Computed values

Within r2SCAN+rVV10, the etch step (*Si)GeCl3 + H(g) → *Si• + GeHCl3(g) (H• breaking the last Ge-Si back bond, from the Ge side) on Si(111), with one H on each top Si atom (1.15 nm² cell) (remark: the saddle covers only a later part of the step) is found to have a r(Ge-H) at the TS, bond formed of 1.52 Å, a Ge-Si separation at the saddle point (bond broken in the reaction) of 2.80 Å and a lower-bound estimate of the imaginary harmonic frequency at the transition state of 286 cm-1.